monoclinic HfO₂, nitrogen interstitial (Nᵢ), net spin 0 μB at charge +1 and 1 μB at charge 0, in a metastable form at charge 0 / HISS (remark: depends on the cell's size; from an extrapolated curve; such values missed their lab check) / relaxation energy (charge 0, from the geometry of charge +1) 0.82 eV / Huang Rhys factor (charge 0, from the geometry of charge +1) 21